DFT results

With r2SCAN+rVV10, we obtain for silver on the palladium site in hexagonal CuPdCa2P2 (P-6m2) (substituted fraction x = 1/4) a ΔE_sub of 0.92 eV.